Computed values

## Ba$_{4}$Pb$_{3}$Ti$_{4}$Nb$_{4}$O$_{24}$ (P$\bar{4}$2m), (100) surface plane
DFT-r2SCAN results
E$_{surf}$: 1.0 J/m²

## Li$_{2}$NiOsIr$_{4}$ (Pmm2), (101) surface plane, no spin
DFT-r2SCAN results
E$_{surf}$: 2.2 J/m²

## Sc$_{5}$GeTe$_{4}$ (I4/m), (110) surface plane
DFT-r2SCAN results
E$_{surf}$: 0.5 J/m²

## LiBeSb (P6$_{3}$mc), (11$\bar{2}$0) surface plane
r2SCAN+rVV10 results
E$_{surf}$: 0.8 J/m²

## LiBiSe$_{2}$ (P4$_{1}$2$_{1}$2), (201) surface plane
DFT-r2SCAN results
E$_{surf}$: 0.2 J/m²

## Ba$_{2}$Sr$_{2}$AsPH$_{2}$ (P2$_{1}$), (102) surface plane
r2SCAN+rVV10 results
E$_{surf}$: 0.6 J/m²

## KCo$_{4}$Te$_{4}$ (Amm2), (010) surface plane
DFT-r2SCAN results
remark: perhaps lowered by a distortion
E$_{surf}$: 0.5 J/m²

## NaBa$_{4}$Ge$_{2}$ON$_{5}$ (P$\bar{1}$), (111) surface plane
DFT-r2SCAN results
E$_{surf}$: 0.5 J/m²

## HfTa$_{4}$As$_{5}$ (I4$_{1}$), (123) surface plane
r2SCAN+rVV10 results
E$_{surf}$: 2.0 J/m²

## SrFe$_{2}$O$_{4}$ (Cmc2$_{1}$), (111) surface plane
DFT-r2SCAN results
remark: may be polar
E$_{surf}$: 1.2 J/m²

## (O$_{2}$)NbF$_{6}$ (Immm), (010) surface plane
r2SCAN+rVV10 results
remark: perhaps lowered by a distortion
E$_{surf}$: 0.2 J/m²

## La$_{2}$BiO$_{2}$ (Cmce), (311) surface plane
r2SCAN+rVV10 results
E$_{surf}$: 0.9 J/m²